Calculated properties

SiH3 on Ni-terminated δ-Ni2Si(100), indexed with b < a < c was studied in RPBE//rev-vdW-DF2 (remark: the same calculation in rev-vdW-DF2 missed its lab check), where its formation energy (against SiH4(g) and H2(g)) equals -1.30 eV.
Within r²SCAN+rVV10//rev-vdW-DF2, CH3CH2CH2CH/Al3Sc(111) with mixed Al/Sc termination (remark: the same calculation in rev-vdW-DF2 missed its lab check) is found to have a formation energy (against CH4(g) and H2(g)) of 2.41 eV.
Within RPBE//rev-vdW-DF2, SiOH surface species on a Mo5Si3(110) slab with silicon termination (remark: the same calculation in rev-vdW-DF2 missed its lab check) is found to have a formation energy (against H2O(g), SiH4(g) and H2(g)) of -0.87 eV.
Rh(C2H4)Cp adsorbed on Si-terminated MnP-type RhSi(011) (axes b < a < c) was studied in rev-vdW-DF2 (remark: this method missed its lab check), where its formation energy (against Rh(s), CH4(g) and H2(g)) equals 6.45 eV.